First-principles data

Within r2SCAN meta-GGA, orthorhombic SrSn (Cmcm) is found to have a resistivity rise at 300 K of 0.35 % per K, a resistivity at 77 K of 9.2 μΩ cm, a resistivity of 8nm wire along best of three axes at 300 K of 56 μΩ cm, a current weighted mean free path at 300 K of 10 nm, a Drude lifetime at 300 K of 17 fs and an electronic thermal conductivity by Wiedemann Franz at 300 K of 16 W/(m K).
monoclinic La₃Ni₄Ga₂ (C2/m) was studied in r2SCAN meta-GGA, where its resistivity rise at 300 K equals 0.35 % per K, its resistivity at 77 K equals 20 μΩ cm, its resistivity of 8nm wire along best of three axes at 300 K equals 79 μΩ cm, its current weighted mean free path at 300 K equals 2.0 nm, its Drude lifetime at 300 K equals 6.1 fs and its electronic thermal conductivity by Wiedemann Franz at 300 K equals 7.4 W/(m K).